Simulation summary

Within ωB97M-V//r2SCAN+rVV10 with a CCSD(T) cluster correction, the reaction O-H* + SiH3(NEt2) → O-SiH3* + HNEt2 (first ligand exchange) on amorphous SiO2 surface with an OH density of 4.1 nm⁻² (1.45 nm² cell) (remark: r2SCAN+rVV10 missed its lab check on barriers; one patch of a glass that a learned potential made) is found to have an activation barrier relative to an intermediate of 0.19 eV, an E_TS − E(separated reactants) of -0.90 eV, a reverse barrier from the adsorbed products of 0.42 eV and an energetic span of the reaction path, desorption included (largest rise from any state to a later one) of 0.61 eV.
Within rev-vdW-DF2//r2SCAN+rVV10, the reaction Ga(C2H5)2* → GaC2H5* + H* + C2H4(g) (β-hydride elimination; the group's β H atom goes to a surface Si atom that is three or more bonds from its site) at the two atoms of one dimer (Si-Ga(C2H5)2 and Si-H) on Si(001)-(2×1), bare except at the reaction site (2.36 nm² cell) (remark: not checked against measurements; the surface rearranged as it relaxed) is found to have an activation barrier from the start of the path of 0.45 eV and a reverse barrier from the adsorbed products of 0.72 eV.